{"formula": "amorphous In-Zn oxide (In:Zn = 5:1)", "case": "O atom (neighbours Zn at 2.00 Å (which has 4 O), In at 2.03 Å (5 O), In at 2.23 Å (6 O), In at 2.39 Å (6 O); 2.11 Å from the defect) at an O vacancy (charge +2; the missing O was bonded to 4 In; nearest metals In at 1.8 Å, In at 2.4 Å, In at 2.9 Å, In at 3.0 Å and Zn at 3.2 Å), 1 eV broadening, energy scale calibrated to ZnO's measured peak", "xc": "r2SCAN with half a core hole", "remark": "not checked against measurements; a learned potential made the glass", "O K-edge XAS peak cross-section (1st of 4 peaks) [Mb]": 1.08, "σ_peak (O K-edge, 2nd of 4 peaks) [Mb]": 0.87, "O K-edge absorption cross section at the 3rd of 4 peaks [Mb]": 0.73, "photoabsorption cross-section σ at O K-edge peak 4 of 4 [Mb]": 0.39}
{"formula": "h-BN", "sg": "P63/mmc", "case": "vacancy of B, at the measured lattice, charge 0, spin 1/2, about C2v symmetry, nucleus: B with 3 N at 1.40 to 1.45 Å, 1.4 Å from the atom with the most spin, mean of 2 alike", "xc": "r2SCAN on HSE06 geometries", "remark": "may be spin-contaminated", "¹¹B nuclear quadrupole coupling eQV_zz/h [MHz]": 3.54, "∫(ρ↑ − ρ↓) dV over the atom's Voronoi cell [electrons]": 0.001}
{"formula": "α-cristobalite SiO2(101) with 4.9 single silanols per nm²", "case": "reaction O-GeCl3* + Sb(SiMe3)3 → O-GeCl2(Sb(SiMe3)2)* + SiMe3Cl (ligand swap with a co-reactant; following O-H* + GeCl4 → O-GeCl3* + HCl; the grafted Ge is bonded to one O of the surface), 1.63 nm² cell", "xc": "HSE06-D3(BJ)//r2SCAN+rVV10", "remark": "not checked against measurements; that state lies past the path's highest saddle", "E_ads of the unreacted molecule (negative = bound) [eV]": -1.12}
{"formula": "amorphous oxide with a metal composition of In:Ga:Zn = 10:1:1", "case": "O atom (bonded to 4 In; 3.54 Å from the defect) at an O vacancy holding two H (charge +2; as one H on metal and a hydroxyl; the missing O was bonded to 2 In and 1 Ga; nearest metals Ga at 1.8 Å, In at 2.0 Å, In at 2.3 Å, In at 3.2 Å and In at 3.5 Å)", "xc": "LAK on r2SCAN geometries", "remark": "such values missed their lab check; a learned potential made the glass", "¹⁷O QCC (C_Q) [MHz]": 2.29}
{"formula": "supported Ir_3 cluster on Mo(110) with a half-monolayer (2×1) adlayer of O in 3-fold hollows", "case": "lowest-energy configuration found, surface reaction allowed", "xc": "r2SCAN+rVV10", "remark": "this method missed its lab check; may include a change of the surface itself; it reacts with the surface, and a lower structure may well be missing", "−E_form per atom of the adsorbed cluster, relative to isolated adatoms (positive = stable) [eV]": 0.58}
{"formula": "Hf0.5Zr0.5O2 + 12.5 at.% Ga (cation basis), orthorhombic Pbca, antipolar, with 3.12% of O sites empty to balance the dopant charge", "case": "epitaxially strained to the (111) plane of the polar phase at 0% biaxial strain, in its own lowest-energy orientation, single Hf14Zr14Ga4O62 SQS", "xc": "r2SCAN+rVV10", "remark": "not checked against measurements", "min(apc, bpc, cpc) [Å]": 5.000, "intermediate axis length of the pseudocubic unit cell [Å]": 5.053, "longest edge of the pseudocubic cell [Å]": 5.228}
{"formula": "bare W(110)", "case": "band of the Mo-F stretch of F bonded to Mo (one mode per cell) at the reacting site after the step MoF6 → MoF5* + F*, 1.1 nm² cell", "xc": "GGA-PBEsol", "remark": "such values missed their lab check in r2SCAN+rVV10; the product may have lower forms", "harmonic frequency [1/cm]": 615}
{"formula": "cyclo[CH(SiH)CHCHCHCH]* ⟶ (Cp)* + SiH* on Mo5Si3(110) with Si termination", "xc": "r2SCAN+rVV10//rev-vdW-DF2", "remark": "the same calculation in rev-vdW-DF2 missed its lab check", "barrier height from the adsorbed reactant to the transition state [eV]": 1.00}
{"formula": "pristine GaN(10-10)", "case": "ordered monolayer of C6H6O (R-OH → RO* + H*, R = phenyl, H* on a surface anion), surface density 2.43 molecules per nm², 2 in each cell", "xc": "BEEF-vdW on rev-vdW-DF2 geometries", "remark": "not checked against measurements", "ΔE_rxn per molecule (vs uncoated surface + gas, negative if favourable) [eV]": -2.74}
{"formula": "atomic Cl adsorbate on the Si termination of NiSi2(111) after preadsorption of H to an areal density of 7.8 atoms/nm²", "case": "1.15 nm² surface supercell", "xc": "RPBE//rev-vdW-DF2", "remark": "the same calculation in rev-vdW-DF2 missed its lab check on clean surfaces", "surface binding energy of the adsorbate, Eb (negative if bound) [eV]": -2.70, "E_ads − E_ads(clean surface), positive if weaker [eV]": 0.51}
{"formula": "magnesia (MgO)", "case": "Pt dopant on a Mg site (Pt_Mg), charge +1, spin 1/2, about D4h symmetry, nucleus: Mg with 6 O at 2.02 to 2.11 Å, 4.28 Å from the atom with the most spin, mean of 2 alike", "xc": "PBEsol on HSE06 geometries", "remark": "the isotropic part lacks core polarization", "isotropic HFCC of magnesium-25 [MHz]": -6.93, "anisotropic ²⁵Mg hyperfine coupling constant b (A∥ = a + 2b) [MHz]": -0.66}
{"formula": "hydroxylated (001)-oriented monoclinic ZrO2 with 7.5 bridging OH nm⁻², plus 5.6 adsorbed HF nm⁻²", "case": "reaction HF(g) → HF(surface, split or whole), surface unit cell of 1.07 nm²", "xc": "HSE06//r2SCAN+rVV10", "remark": "not checked against measurements; a lower structure may exist; a rebuilt layer, which a real surface needn't reach", "average reaction energy from zero to this coverage [eV]": -1.23, "average reaction energy from 3.7 per nm² to this coverage [eV]": -1.18}
{"formula": "aqueous cleavage of the Si-N bond of the silicon oxynitride cluster model Si(OSiH3)2(NH2)-NHSiH3 by HF with H3PO4", "case": "3 more waters included explicitly, 1 mol dm⁻³ etchant with its components already associated, proceeds associatively", "xc": "ωB97M-V/C-PCM//B3LYP-D4", "remark": "this method missed its lab check", "ΔG(INT3, adduct) vs. separated reactants at 25 °C [kJ/mol]": -64.3, "fourth transition-state free energy with respect to infinitely separated reactants (silicon–oxygen bond cleavage, 25 °C) [kJ/mol]": -10.2, "free energy of the adduct INT4 relative to the isolated reactants at 25 °C [kJ/mol]": -20.7, "Gibbs energy of the fifth transition state relative to the separated reactants (Si-O forms, 25 °C) [kJ/mol]": 10.6, "free energy of intermediate 5 (adduct) at 25 °C with respect to the separated reactants [kJ/mol]": -33.0, "relative free energy ΔG of the adduct intermediate Int6 at 25 °C with the separated reactants taken as zero [kJ/mol]": -51.9}
{"formula": "the gas-phase ion-pair formation e⁻ + CoF(iPr-amd) → CoF⁻ + iPr-amd⁺ (rearranged) + e⁻", "case": "iPr-amd: N,N'-diisopropylacetamidinato", "xc": "B2GP-PLYP-D3(BJ)//ωB97X-D3(BJ)", "remark": "not checked against measurements", "Eth (thermochemical, 0 K) [eV]": 8.22}
{"formula": "substitutional B on a threefold-coordinated Ge site with three Ge neighbors near the GeO2/Ge(001) interface", "case": "distance from interface 1 into the Ge: 0.8 Å", "xc": "HISS", "remark": "one site in one model; the same calculation in HSE06 missed its lab check", "0/-1 CTL with respect to the VBM of Ge [eV]": 0.56}
{"formula": "the product complex of the gas-phase protolysis PtF6 + HCl → PtClF5 + HF", "case": "triplet", "xc": "PBE0-D3(BJ)//ωB97X-D3(BJ)", "remark": "not checked against measurements; strong spin-orbit coupling is left out", "relative enthalpy at 298 K (vs. separated reactants) [kJ/mol]": -105.9}